First-principles data

## Sc2RuPd (space group P4/mmm)
r²SCAN results
elastic tensor component C11: 253 GPa
elastic tensor component C12: 82.0 GPa
elastic tensor component C13: 82.0 GPa
elastic tensor component C33: 234 GPa
elastic tensor component C44: 52.3 GPa
elastic tensor component C66: 57.2 GPa

## Hg₂OsF₈ (space group P-1)
r2SCAN shifted to the HSE06 gap results
refractive index at 28° from [001] at a wavelength of 589 nm: 1.85
index of refraction at 46° to the b-axis for a wavelength of 589 nm: 1.80
refractive index at 589 nm nearly parallel to a*: 1.97